Relaxed structures from a DFT study of La on Hf's site in a stack of amorphous HfO2 between TiN(001) electrodes

They can include metastable forms and reference structures, such as a clean host or a free molecule. Learned potentials proposed many of the starting structures, and made any amorphous part.

A periodic cell (Hf52LaN65O106Ti65), relaxed in r2SCAN:
289
Lattice="10.79 0 0 0 10.79 0 -0.3902 -0.1193 27.2244" pbc="T T T"
Ti 2.408 0.712 0.043
N 4.485 1.152 0.05
Ti 5.705 5.713 0.019
N 1.155 6.932 0.028
Ti 3.247 7.334 0.046
N 9.434 8.64 0.001
N 0.328 0.306 0.058
Ti 6.544 1.667 0.064
N 8.634 1.983 0.065
Ti 10.701 2.305 0.087
Ti 8.168 4.062 0.06
Ti 1.626 4.915 0.051
N 7.78 6.144 0.05
Ti 9.859 6.549 0.082
Ti 7.324 8.134 0.063
Ti 0.76 9.033 0.1
Ti 4.873 9.874 0.072
Ti 9.079 10.767 0.109
N 2.408 0.732 2.126
Ti 4.482 1.147 2.124
N 6.55 1.574 2.13
Ti 8.629 1.984 2.146
N 10.711 2.389 2.12
Ti 2.01 2.797 2.096
N 4.064 3.227 2.083
Ti 6.127 3.634 2.087
N 8.208 4.059 2.122
Ti 10.3 4.475 2.087
N 1.581 4.873 2.106
Ti 3.632 5.303 2.082
N 5.716 5.714 2.089
Ti 7.79 6.136 2.139
N 9.871 6.542 2.138
Ti 1.162 6.941 2.139
N 3.236 7.367 2.109
Ti 5.318 7.788 2.126
N 7.377 8.209 2.119
Ti 9.451 8.608 2.081
Ti 2.827 9.443 2.056
N 4.889 9.865 2.133
Ti 6.95 10.302 2.071
N 9.045 10.702 2.142
Ti 0.333 0.327 2.157
N 0.747 9.03 2.151
N 4.477 1.154 4.237
Ti 6.555 1.556 4.241
N 8.63 1.979 4.239
Ti 10.705 2.395 4.212
N 1.99 2.812 4.215
Ti 4.062 3.234 4.212
N 6.136 3.643 4.205
Ti 8.213 4.055 4.219
N 10.294 4.47 4.217
Ti 1.59 4.882 4.203
N 3.648 5.301 4.219
Ti 5.711 5.718 4.216
N 7.803 6.133 4.229
Ti 9.88 6.551 4.246
N 1.163 6.96 4.227
Ti 3.233 7.385 4.221
N 5.313 7.792 4.215
Ti 7.395 8.219 4.23
N 9.462 8.621 4.237
Ti 0.748 9.044 4.239
N 2.823 9.453 4.233
Ti 4.891 9.863 4.24
N 6.969 10.281 4.225
N 0.332 0.323 4.256
Ti 2.409 0.728 4.255
Ti 9.045 10.69 4.257
N 6.555 1.558 6.33
Ti 8.625 1.983 6.334
Ti 1.973 2.816 6.331
N 4.058 3.233 6.321
Ti 6.137 3.631 6.31
N 8.22 4.048 6.315
Ti 10.312 4.476 6.323
N 5.73 5.719 6.301
Ti 7.812 6.12 6.333
N 9.889 6.544 6.349
Ti 1.157 6.967 6.311
N 3.242 7.382 6.323
Ti 5.326 7.802 6.304
N 7.403 8.206 6.344
N 0.748 9.047 6.343
N 4.898 9.872 6.345
Ti 0.33 0.339 6.355
N 2.396 0.753 6.357
Ti 4.467 1.173 6.369
N -0.091 2.401 6.362
N 1.579 4.893 6.363
Ti 3.657 5.299 6.374
Ti 9.486 8.616 6.375
Ti 2.814 9.462 6.406
Ti 6.976 10.269 6.361
N 9.047 10.694 6.371
Ti 2.344 0.808 8.409
Ti 6.554 1.525 8.379
N 1.967 2.838 8.439
Ti 4.066 3.304 8.385
N 6.142 3.631 8.357
Ti 8.211 3.983 8.366
N 10.305 4.475 8.408
Ti 5.738 5.748 8.358
Ti 9.975 6.521 8.424
N 1.177 6.983 8.412
Ti 3.246 7.355 8.354
N 5.333 7.805 8.399
Ti 7.406 8.238 8.407
Ti 0.725 9.022 8.391
Ti 4.952 9.814 8.387
N 0.336 0.349 8.511
N 4.451 1.194 8.527
N 8.586 1.96 8.509
Ti -0.09 2.458 8.514
Ti 1.536 4.889 8.513
N 3.659 5.334 8.521
N 7.831 6.11 8.456
N 9.498 8.613 8.539
N 2.834 9.445 8.519
N 6.974 10.243 8.506
Ti 9.041 10.702 8.462
O 8.243 4.024 10.367
O 5.773 5.755 10.404
O 6.523 1.225 10.521
O 10.431 2.327 10.452
O 4.091 3.364 10.539
O 7.655 8.125 10.539
O 0.754 9.259 10.502
O 2.44 0.622 10.628
O 1.68 5.17 10.58
Hf 7.747 5.94 10.615
O 9.88 6.522 10.579
O 4.764 10.073 10.598
O 9.081 10.678 10.577
Hf 4.455 1.44 10.708
Hf 3.8 5.372 10.722
Hf 2.832 9.277 10.654
O 3.362 7.384 10.83
Hf 8.319 2.146 11.083
Hf 0.305 0.626 11.216
Hf 9.726 8.556 11.172
Hf 6.696 9.833 11.377
Hf 0.558 5.614 12.173
O 7.132 2.94 12.531
O 5.61 8.462 12.483
O 7.879 5.751 12.607
O 8.383 9.22 12.606
O 9.511 1.523 12.673
O 4.141 1.72 12.739
O 1.254 1.468 12.799
O 4.264 5.491 12.796
O 10.417 7.421 12.823
O 2.638 9.268 12.777
O -0.067 9.967 12.799
O 6.862 0.242 12.988
O 10.09 4.271 12.999
O 1.95 4.073 13.059
Hf 4.036 7.551 13.374
O 1.874 6.645 13.516
Hf 2.778 0.455 13.661
Hf 3.835 3.65 13.684
Hf 7.93 4.145 13.779
Hf 8.983 -0.037 13.872
La 7.444 7.575 13.876
Hf 0.521 2.952 14.05
Hf 0.853 8.502 14.123
O 4.395 10.346 14.598
Hf 6.102 0.77 14.828
O 2.504 2.233 14.826
O 5.365 7.275 14.853
O 7.994 1.578 14.981
O 6.667 5.063 15.02
O 5.072 2.501 15.113
O 1.75 10.219 15.1
O 2.906 7.99 15.19
O 7.517 9.754 15.192
O 10.042 9.482 15.274
O -0.098 1.522 15.424
O 9.079 3.969 15.451
O 0.717 4.625 15.499
O 3.518 4.581 15.484
Hf 2.122 6.058 15.639
O 0.348 7.131 15.857
O 8.375 7.069 16.027
Hf 3.875 9.549 16.45
Hf 9.864 5.521 16.536
Hf 6.208 6.297 16.55
Hf 9.033 2.269 16.639
Hf 3.584 2.639 16.598
Hf 0.482 10.662 16.619
O 5.708 0.044 16.685
Hf 8.346 9.151 16.888
O 3.105 0.709 17.063
O 9.333 0.332 17.209
O 4.718 7.791 17.238
O 7.348 2.344 17.641
O 10.21 3.64 17.731
O 2.111 6.351 17.734
O 1.995 9.306 17.724
O 5.019 5.128 17.809
O 7.661 5.191 17.807
O 2.383 3.561 18.001
O 7.109 7.746 18.034
O 10.181 9.063 17.975
O 4.925 2.423 18.067
O 0.919 1.08 18.182
O 10.077 6.41 18.412
Hf 0.854 7.752 18.588
O 4.435 9.919 18.552
O 7.594 10.26 18.577
Hf 5.962 0.698 18.651
Hf 6.384 3.751 18.701
Hf 3.284 5.184 18.974
Hf 2.633 0.118 19.064
Hf 5.324 8.115 19.147
Hf 0.66 2.877 19.151
Hf 8.249 6.457 19.455
Hf 9.476 10.384 19.543
O 9.673 1.593 19.734
O 3.76 7.005 19.984
O 6.854 2.023 20.054
O 0.657 9.997 20.102
O 4.41 1.038 20.249
O 4.673 4.171 20.248
O 6.339 6.646 20.208
O 8.637 8.499 20.195
O 7.536 4.491 20.312
O 2.02 4.347 20.401
O 1.909 1.611 20.455
O 1.137 7.097 20.463
O 10.306 3.787 20.599
O 6.002 9.474 20.571
O 3.034 9.639 20.777
Hf 8.506 2.766 20.896
O 9.321 6.238 21.23
Hf 3.439 2.794 21.487
Hf 0.416 5.354 21.517
Hf 5.734 5.324 21.703
Hf 1.47 -0.06 21.835
Hf 2.773 7.608 21.808
Hf 4.697 10.458 21.829
O 9.033 10.652 21.764
Hf 7.662 9.074 21.851
O 3.26 0.934 22.595
O 4.986 3.45 22.704
O 4.16 6.142 22.691
O 6.653 7.25 22.695
O 8.386 2.366 22.814
O 4.288 8.649 22.76
O 1.702 6.197 22.853
O 1.703 9.092 22.942
O 2.224 3.522 22.954
O 6.428 10.375 22.972
O 0.525 1.184 23.054
O 7.067 4.787 23.064
O 10.06 4.804 23.133
Hf 8.524 6.207 23.097
O 9.004 8.216 23.113
Hf 9.425 0.994 23.612
Hf 2.957 5.223 24.322
Hf 5.182 7.549 24.303
Hf 1.727 2.374 24.647
Hf 5.94 3.587 24.61
O 5.127 5.551 25.005
O 3.083 7.255 24.987
Hf 2.329 9.274 24.975
O 8.565 10.517 24.967
O 6.123 1.61 25.081
O 10.355 2.297 25.059
O 3.616 3.296 25.1
Hf 9.848 4.313 25.11
O 9.259 6.391 25.072
O 6.948 8.281 25.135
Hf 9.214 8.476 25.126
O 4.544 9.538 25.121
Hf 6.394 10.442 25.069
O 2.128 0.5 25.176
O 1.195 4.54 25.157
O 0.343 8.935 25.224
O 7.869 3.883 25.254
N 1.611 2.637 27.079
N 5.734 3.558 27.063
N 2.437 9.296 27.138
Ti 3.682 3.09 27.202
N 9.907 4.335 27.213
N 3.246 5.181 27.167
N 4.924 7.656 27.196
N 6.57 10.21 27.184

A periodic cell (Hf52LaN65O106Ti65), relaxed in r2SCAN:
289
Lattice="10.79 0 0 0 10.79 0 -0.3902 -0.1193 27.2244" pbc="T T T"
Ti 2.425 0.711 0.043
N 4.501 1.16 0.048
Ti 5.717 5.721 0.024
N 1.171 6.94 0.031
Ti 3.26 7.34 0.049
N 9.446 8.645 0.001
N 0.343 0.314 0.058
Ti 6.563 1.674 0.062
N 8.65 1.991 0.064
Ti 10.713 2.313 0.089
Ti 8.185 4.072 0.058
Ti 1.643 4.93 0.056
N 7.795 6.152 0.053
Ti 9.877 6.554 0.086
Ti 7.338 8.141 0.063
Ti 0.769 9.04 0.101
Ti 4.883 9.88 0.074
Ti 9.095 10.773 0.107
N 2.428 0.745 2.124
Ti 4.502 1.16 2.124
N 6.571 1.588 2.128
Ti 8.65 1.997 2.146
N 10.731 2.402 2.121
Ti 2.031 2.81 2.094
N 4.085 3.241 2.084
Ti 6.148 3.648 2.085
N 8.228 4.073 2.122
Ti 10.32 4.489 2.089
N 1.601 4.887 2.108
Ti 3.653 5.315 2.089
N 5.736 5.728 2.091
Ti 7.809 6.151 2.141
N 9.89 6.556 2.142
Ti 1.181 6.956 2.141
N 3.256 7.381 2.111
Ti 5.338 7.801 2.126
N 7.396 8.222 2.121
Ti 9.468 8.622 2.081
Ti 2.847 9.458 2.055
N 4.909 9.878 2.133
Ti 6.969 10.315 2.069
N 9.064 10.716 2.14
Ti 0.353 0.34 2.158
N 0.766 9.044 2.15
N 4.504 1.174 4.234
Ti 6.582 1.577 4.241
N 8.657 2 4.239
Ti -0.059 2.416 4.212
N 2.018 2.832 4.21
Ti 4.089 3.254 4.212
N 6.162 3.663 4.204
Ti 8.238 4.077 4.22
N 10.318 4.492 4.216
Ti 1.614 4.904 4.204
N 3.674 5.321 4.221
Ti 5.737 5.738 4.217
N 7.827 6.154 4.232
Ti 9.903 6.574 4.249
N 1.187 6.98 4.228
Ti 3.258 7.405 4.223
N 5.338 7.812 4.217
Ti 7.42 8.239 4.233
N 9.486 8.642 4.239
Ti 0.772 9.063 4.239
N 2.849 9.472 4.231
Ti 4.919 9.883 4.239
N 6.995 10.301 4.224
N 0.358 0.343 4.253
Ti 2.436 0.747 4.251
Ti 9.07 10.71 4.257
Ti 0.368 0.366 6.348
N 6.588 1.586 6.331
Ti 8.658 2.012 6.334
Ti 2.008 2.842 6.323
N 4.092 3.257 6.321
Ti 6.168 3.659 6.309
N 8.249 4.078 6.316
Ti 10.34 4.506 6.319
N 5.758 5.745 6.306
Ti 7.836 6.149 6.338
Ti 1.184 6.992 6.311
N 3.271 7.407 6.322
Ti 5.356 7.827 6.307
N 0.779 9.072 6.339
N 4.93 9.899 6.341
N 2.433 0.779 6.351
Ti 4.503 1.2 6.359
N -0.057 2.43 6.354
N 1.608 4.919 6.359
Ti 3.686 5.324 6.371
N 9.914 6.573 6.353
N 7.432 8.233 6.35
Ti 9.515 8.646 6.379
Ti 2.846 9.486 6.4
Ti 7.008 10.297 6.361
N 9.081 10.723 6.364
Ti 3.28 7.382 8.345
Ti 2.405 0.839 8.406
Ti 6.59 1.558 8.383
N 2.009 2.868 8.425
Ti 4.102 3.32 8.386
N 6.179 3.664 8.354
Ti 8.246 4.035 8.368
N 10.337 4.511 8.402
Ti 5.76 5.771 8.368
Ti 9.997 6.552 8.429
N 1.207 7.009 8.412
N 5.361 7.834 8.403
Ti 7.436 8.267 8.408
Ti 0.766 9.045 8.384
Ti 4.984 9.852 8.381
Ti 9.087 10.741 8.448
N 0.389 0.386 8.499
N 4.5 1.228 8.541
N 8.632 2.006 8.517
Ti -0.041 2.498 8.487
Ti 1.565 4.922 8.499
N 3.683 5.359 8.529
N 7.851 6.149 8.475
N 2.871 9.468 8.513
N 7.015 10.274 8.503
N 9.531 8.651 8.558
O 10.535 2.401 10.438
O 8.302 4.093 10.363
O 5.771 5.771 10.409
O 9.207 -0.019 10.508
O 6.6 1.258 10.497
O 4.146 3.383 10.495
O 0.81 9.269 10.479
O 2.503 0.665 10.571
O 1.685 5.186 10.593
O 9.893 6.571 10.585
O 7.7 8.163 10.599
O 4.78 10.11 10.551
Hf 3.78 5.378 10.731
Hf 7.732 5.986 10.652
Hf 2.879 9.307 10.65
Hf 4.529 1.481 10.786
O 3.396 7.411 10.878
Hf 8.431 2.2 11.022
Hf 9.718 8.695 11.128
Hf 0.421 0.682 11.155
Hf 6.669 9.906 11.377
Hf 0.449 5.689 12.102
O 5.684 8.428 12.438
O 7.194 2.912 12.454
O 9.61 1.578 12.648
O 8.398 9.578 12.569
O 4.045 1.871 12.743
O 7.717 5.764 12.658
O 0.023 10.023 12.697
O 1.357 1.418 12.802
O 4.239 5.527 12.816
O 10.272 7.528 12.813
O 2.705 9.34 12.793
O 6.29 0.26 12.929
O 10.082 4.307 12.92
O 1.997 4.074 13.122
Hf 4.16 7.557 13.349
O 1.692 6.667 13.502
Hf 2.87 0.568 13.832
Hf 3.874 3.72 13.795
Hf 7.738 4.134 13.797
La 7.695 7.748 13.82
Hf 0.488 2.938 13.929
Hf 0.948 8.624 13.91
Hf 9.214 0.095 14.015
O 5.54 7.226 14.758
O 4.405 10.221 14.767
Hf 6.128 0.63 14.858
O 7.921 1.613 14.853
O 2.391 2.236 14.93
O 6.188 4.639 14.955
O 10.193 9.36 15.105
O 7.62 9.807 15.075
O -0.197 1.393 15.245
O 4.932 2.253 15.167
O 2.917 7.875 15.158
O 1.81 10.186 15.183
O 8.951 3.901 15.392
O 0.568 4.582 15.429
O 3.436 4.562 15.591
Hf 1.976 5.984 15.58
O 8.175 6.553 15.768
O 0.284 7.02 16.248
Hf 6.154 6.107 16.363
Hf 3.72 9.361 16.471
Hf 8.958 2.256 16.579
Hf 9.726 5.405 16.56
Hf 0.368 10.501 16.617
Hf 3.524 2.567 16.666
O 9.195 0.289 16.911
O 6.114 10.594 16.858
O 3.226 0.627 17.125
Hf 7.909 9.514 17.092
O 4.741 7.684 17.165
O 7.35 2.339 17.671
O 10.16 3.529 17.684
O 2.189 6.281 17.684
O 1.889 9.232 17.699
O 4.979 5.07 17.826
O 7.593 5.153 17.806
O 2.322 3.491 18.049
O 7.152 7.794 18.036
O 10.046 9.101 18.021
O 0.887 1.006 18.088
O 4.935 2.382 18.082
Hf 0.714 7.578 18.352
O 9.967 6.249 18.465
O 4.378 9.797 18.535
Hf 6.352 3.75 18.726
Hf 5.905 0.71 18.77
O 7.684 10.483 18.864
Hf 3.251 5.147 18.972
Hf 2.583 0.03 19.067
Hf 0.625 2.788 19.137
Hf 5.283 8.019 19.096
Hf 8.193 6.439 19.468
O 9.677 1.508 19.775
Hf 9.527 10.263 19.795
O 3.74 6.953 19.98
O 6.795 2.039 20.109
O 4.379 0.967 20.237
O 6.285 6.595 20.204
O 0.708 10.058 20.163
O 4.657 4.129 20.263
O 7.525 4.475 20.322
O 1.11 7.032 20.324
O 8.584 8.435 20.265
O 1.916 1.589 20.42
O 2.019 4.302 20.439
O 10.283 3.771 20.538
O 5.956 9.393 20.556
O 3.028 9.595 20.787
Hf 8.503 2.741 20.878
O 9.284 6.205 21.238
Hf 3.406 2.801 21.49
Hf 0.391 5.349 21.458
Hf 5.703 5.284 21.715
Hf 2.734 7.591 21.752
Hf 4.683 10.398 21.823
Hf 1.511 -0.041 21.894
Hf 7.584 8.991 21.907
O 9.052 10.549 21.865
O 3.273 0.919 22.585
O 4.957 3.449 22.721
O 4.126 6.126 22.676
O 6.626 7.214 22.706
O 8.392 2.325 22.787
O 1.664 6.194 22.806
O 4.251 8.615 22.77
O 1.685 9.076 22.947
O 2.226 3.505 22.98
O 6.404 10.343 22.971
O 0.524 1.205 23.064
O 7.051 4.751 23.068
O 10.062 4.772 23.122
Hf 8.522 6.152 23.108
O 8.979 8.158 23.126
Hf 9.435 0.992 23.642
Hf 2.953 5.216 24.289
Hf 5.162 7.541 24.318
Hf 5.942 3.585 24.62
Hf 1.736 2.377 24.688
O 5.122 5.551 25
O 3.071 7.241 24.991
Hf 2.33 9.26 24.972
O 8.564 10.505 24.976
O 6.14 1.607 25.077
O 10.361 2.297 25.079
O 3.623 3.306 25.113
Hf 9.87 4.317 25.115
O 9.279 6.379 25.081
O 6.944 8.278 25.132
Hf 9.218 8.461 25.123
O 4.541 9.535 25.122
Hf 6.394 10.436 25.078
O 2.137 0.493 25.166
O 1.203 4.559 25.161
O 0.341 8.941 25.226
O 7.884 3.89 25.25
N 1.627 2.642 27.072
N 5.751 3.566 27.059
N 2.447 9.3 27.137
Ti 3.7 3.1 27.205
N 9.925 4.342 27.218
N 3.263 5.188 27.185
N 4.936 7.662 27.192
N 6.582 10.215 27.185

A periodic cell (Hf52LaN65O106Ti65), relaxed in r2SCAN:
289
Lattice="10.79 0 0 0 10.79 0 -0.3902 -0.1193 27.2244" pbc="T T T"
Ti 2.426 0.709 0.045
Ti 5.718 5.718 0.025
N 1.171 6.938 0.033
Ti 3.261 7.337 0.05
N 9.447 8.643 0.003
N 0.344 0.312 0.06
N 4.501 1.158 0.05
Ti 6.564 1.672 0.064
N 8.651 1.988 0.066
Ti 10.714 2.31 0.09
Ti 8.185 4.07 0.059
Ti 1.644 4.928 0.057
N 7.796 6.15 0.054
Ti 9.877 6.551 0.087
Ti 7.338 8.138 0.065
Ti 0.77 9.037 0.102
Ti 4.883 9.877 0.076
Ti 9.095 10.77 0.108
N 2.429 0.743 2.126
Ti 4.503 1.157 2.126
N 6.572 1.586 2.13
Ti 8.651 1.995 2.148
N 10.732 2.4 2.123
Ti 2.031 2.808 2.095
N 4.086 3.238 2.086
Ti 6.149 3.645 2.087
N 8.229 4.07 2.123
Ti 10.32 4.486 2.091
N 1.602 4.885 2.11
Ti 3.654 5.313 2.091
N 5.737 5.725 2.093
Ti 7.81 6.149 2.142
N 9.891 6.554 2.143
Ti 1.181 6.953 2.143
N 3.257 7.378 2.113
Ti 5.339 7.799 2.127
N 7.397 8.22 2.123
Ti 9.469 8.619 2.083
Ti 2.847 9.456 2.057
N 4.91 9.875 2.135
Ti 6.97 10.312 2.071
N 9.065 10.713 2.142
Ti 0.353 0.338 2.16
N 0.767 9.041 2.152
N 4.505 1.171 4.237
Ti 6.582 1.575 4.243
N 8.657 1.998 4.241
Ti -0.058 2.414 4.214
N 2.018 2.829 4.212
Ti 4.09 3.251 4.214
N 6.162 3.66 4.207
Ti 8.239 4.074 4.222
N 10.319 4.489 4.218
Ti 1.615 4.901 4.204
N 3.675 5.318 4.222
Ti 5.737 5.735 4.219
N 7.827 6.152 4.234
N 1.188 6.978 4.229
Ti 3.259 7.403 4.226
N 5.339 7.809 4.218
Ti 7.42 8.236 4.235
N 9.487 8.639 4.241
Ti 0.773 9.06 4.239
N 2.85 9.47 4.232
Ti 4.92 9.88 4.24
N 6.996 10.299 4.226
N 0.359 0.34 4.255
Ti 2.437 0.744 4.253
Ti 9.903 6.571 4.251
Ti 9.072 10.708 4.259
N 6.589 1.584 6.333
Ti 8.659 2.009 6.337
Ti 2.008 2.839 6.326
N 4.093 3.253 6.323
Ti 6.17 3.657 6.312
N 8.25 4.075 6.318
Ti 10.341 4.503 6.321
N 5.759 5.742 6.308
Ti 7.838 6.146 6.34
Ti 1.182 6.989 6.311
N 3.271 7.404 6.321
Ti 5.36 7.824 6.308
N 0.78 9.069 6.341
N 4.931 9.897 6.343
Ti 0.368 0.363 6.35
N 2.433 0.777 6.353
Ti 4.504 1.198 6.362
N -0.056 2.427 6.357
N 1.609 4.916 6.361
Ti 3.688 5.317 6.37
N 9.915 6.57 6.355
N 7.433 8.231 6.352
Ti 9.515 8.643 6.38
Ti 2.846 9.487 6.401
Ti 7.008 10.294 6.362
N 9.082 10.72 6.367
Ti 3.28 7.38 8.328
Ti 2.407 0.833 8.409
Ti 6.59 1.555 8.386
N 2.01 2.866 8.427
Ti 4.102 3.319 8.389
N 6.179 3.661 8.357
Ti 8.247 4.033 8.37
N 10.339 4.508 8.404
Ti 5.76 5.769 8.37
Ti 9.998 6.549 8.431
N 1.209 7.007 8.413
N 5.36 7.831 8.406
Ti 7.436 8.264 8.41
Ti 0.768 9.042 8.387
Ti 4.984 9.849 8.384
N 0.39 0.382 8.501
N 4.5 1.225 8.544
N 8.632 2.003 8.52
Ti -0.039 2.496 8.491
Ti 1.567 4.921 8.503
N 3.683 5.361 8.533
N 7.851 6.147 8.477
N 2.872 9.462 8.518
N 7.016 10.271 8.504
Ti 9.089 10.738 8.451
N 9.532 8.648 8.559
O 10.537 2.398 10.44
O 8.305 4.091 10.365
O 5.771 5.77 10.411
O 9.208 -0.022 10.51
O 6.6 1.255 10.498
O 4.146 3.381 10.497
O 0.812 9.263 10.482
O 2.505 0.659 10.575
O 1.69 5.19 10.593
O 9.895 6.569 10.587
O 7.701 8.161 10.602
O 4.78 10.107 10.553
Hf 3.783 5.376 10.74
Hf 7.734 5.983 10.655
Hf 2.88 9.301 10.657
Hf 4.529 1.478 10.79
Hf 8.432 2.197 11.024
O 3.408 7.41 10.966
Hf 9.719 8.692 11.132
Hf 0.422 0.679 11.159
Hf 6.669 9.905 11.38
Hf 0.451 5.688 12.104
O 5.687 8.431 12.444
O 7.194 2.909 12.454
O 9.609 1.576 12.648
O 8.396 9.578 12.572
O 4.043 1.87 12.744
O 7.716 5.76 12.661
O 0.021 10.022 12.7
O 1.355 1.418 12.805
O 4.247 5.51 12.821
O 10.274 7.526 12.815
O 2.699 9.353 12.8
O 6.284 0.26 12.931
O 10.083 4.305 12.919
O 1.995 4.074 13.122
Hf 4.152 7.551 13.331
O 1.694 6.666 13.503
Hf 2.87 0.568 13.836
Hf 3.874 3.715 13.8
Hf 7.736 4.13 13.799
La 7.689 7.747 13.822
Hf 0.488 2.939 13.932
Hf 0.949 8.624 13.914
Hf 9.214 0.094 14.017
O 5.534 7.212 14.752
O 4.404 10.223 14.774
Hf 6.127 0.628 14.861
O 7.919 1.615 14.853
O 2.389 2.238 14.933
O 6.189 4.629 14.96
O 10.193 9.36 15.107
O 7.619 9.807 15.077
O -0.197 1.393 15.247
O 4.929 2.249 15.17
O 2.915 7.876 15.155
O 1.809 10.186 15.189
O 8.953 3.902 15.392
O 0.568 4.585 15.43
O 3.435 4.562 15.595
Hf 1.978 5.985 15.583
O 8.171 6.551 15.771
O 0.284 7.021 16.25
Hf 6.148 6.104 16.358
Hf 3.715 9.358 16.471
Hf 8.958 2.258 16.579
Hf 9.726 5.407 16.561
Hf 0.367 10.503 16.62
Hf 3.523 2.566 16.669
O 9.194 0.29 16.911
O 6.118 10.596 16.863
O 3.222 0.627 17.128
Hf 7.909 9.515 17.095
O 4.74 7.684 17.164
O 7.352 2.34 17.675
O 10.161 3.53 17.685
O 2.187 6.281 17.686
O 1.887 9.232 17.702
O 4.976 5.068 17.828
O 7.592 5.154 17.809
O 7.151 7.797 18.041
O 10.046 9.103 18.024
O 0.883 1.005 18.093
O 4.936 2.379 18.083
O 2.322 3.489 18.053
Hf 0.713 7.578 18.354
O 9.965 6.251 18.466
O 4.377 9.797 18.536
Hf 6.351 3.749 18.727
Hf 5.906 0.709 18.775
O 7.688 10.485 18.868
Hf 3.25 5.147 18.974
Hf 2.582 0.029 19.07
Hf 0.623 2.788 19.141
Hf 5.282 8.019 19.096
Hf 8.19 6.439 19.47
O 9.677 1.509 19.782
Hf 9.528 10.263 19.799
O 3.739 6.953 19.981
O 6.794 2.038 20.113
O 4.378 0.968 20.241
O 6.284 6.598 20.208
O 0.709 10.057 20.166
O 4.655 4.128 20.265
O 7.52 4.476 20.325
O 1.108 7.032 20.327
O 8.585 8.435 20.268
O 1.915 1.589 20.423
O 2.017 4.302 20.442
O 10.28 3.774 20.538
O 5.957 9.395 20.556
O 3.029 9.594 20.789
Hf 8.501 2.743 20.882
O 9.281 6.204 21.241
Hf 3.406 2.799 21.491
Hf 0.39 5.351 21.46
Hf 5.704 5.282 21.716
Hf 2.734 7.589 21.754
Hf 4.682 10.397 21.825
Hf 1.511 -0.042 21.896
Hf 7.583 8.988 21.908
O 9.052 10.547 21.87
O 3.273 0.918 22.589
O 4.958 3.447 22.723
O 4.127 6.125 22.677
O 6.626 7.213 22.71
O 8.391 2.323 22.79
O 1.664 6.193 22.807
O 4.251 8.613 22.772
O 1.686 9.075 22.949
O 2.227 3.503 22.982
O 6.404 10.341 22.973
O 0.523 1.205 23.066
O 7.051 4.749 23.07
O 10.062 4.77 23.123
Hf 8.521 6.15 23.111
O 8.979 8.156 23.129
Hf 9.434 0.989 23.643
Hf 2.953 5.214 24.289
Hf 5.162 7.538 24.319
Hf 5.942 3.583 24.621
Hf 1.736 2.375 24.689
O 5.122 5.549 25.001
O 3.071 7.238 24.993
Hf 2.331 9.258 24.974
O 8.565 10.503 24.979
O 6.14 1.605 25.079
O 10.362 2.295 25.082
O 3.623 3.304 25.115
Hf 9.871 4.314 25.117
O 9.28 6.377 25.083
O 6.944 8.275 25.135
Hf 9.218 8.459 25.125
O 4.542 9.533 25.125
Hf 6.395 10.433 25.08
O 2.137 0.491 25.168
O 1.204 4.557 25.163
O 0.341 8.939 25.228
O 7.884 3.888 25.252
N 1.628 2.64 27.075
N 5.751 3.564 27.061
N 2.448 9.297 27.139
Ti 3.7 3.097 27.206
N 9.926 4.34 27.22
N 3.264 5.186 27.188
N 4.937 7.659 27.194
N 6.583 10.213 27.187
